compound & method & minimum adatom–Ir distance in the ground-state adsorption geometry [Å] & height above the topmost atom of the clean surface at the most stable adsorption site [Å] & Bader charge at the most stable site [e] & unsigned Hirshfeld spin moment of the adatom in its ground-state adsorption site [μB] \\
\hline
a single Co adatom on Ir(110) & PBEsol & 2.41 & 1.14 & 0.34 & 1.87 \\